DFT results

(10-10)-oriented cinnabar-type mercury telluride surface, thickness t = 10.9 Å by PBE → electron affinity 4.23 eV; vs observed: HgTe (F-43m): electron affinity 5.5 eV
(100)-oriented polar orthorhombic hafnia surface (Pca21), thickness t = 10.4 Å by HSE06@PBE → electron affinity 2.51 eV; vs observed: HfO2 (phase not stated): electron affinity 2.7 eV
SnSb2Te4 (R-3m), two-dimensional (2D) nanosheet, 2L by TPSS → electron affinity 4.29 eV
(11-20)-oriented Ga2NAs surface (P3m1), thickness t = 7.1 Å by optB86b-vdW → electron affinity 4.50 eV
Sn3SiS8 (C2/m), two-dimensional (2D) nanosheet, 2L by LDA → electron affinity 5.69 eV
SnO (Pmn21), sheet, 3 layers by SCAN → electron affinity 3.19 eV; vs observed: SnO (P4/nmm): electron affinity 3.8 eV (printed film about 4 nm thick, UPS)
GaAl2P3, slab model of the (010) surface, film thickness ~12 Å, {110}-oriented with respect to the parent cubic axes by PBEsol → electron affinity 4.39 eV
(11-20)-oriented Ge5Si2C surface (P3m1), thickness t = 9.4 Å by LDA → electron affinity 4.46 eV
(11-20)-oriented 2H delafossite cuprous aluminate surface, thickness t = 5.7 Å by PBEsol → electron affinity 3.18 eV
GaAlO3, slab model of the (100) surface, about 12 Å thick, orientation given in the ordered crystal's axes, with indium in place of the outermost aluminum by HSE06@PBE → electron affinity 3.78 eV
(100)-oriented baddeleyite-type titanium dioxide surface, thickness t = 4.7 Å by PBE → electron affinity 5.26 eV; vs observed: TiO2 (phase not stated): electron affinity 4.1 eV
Zn2STe (R3m), (11-20) surface, 8.1 Å film by PBE → electron affinity 3.53 eV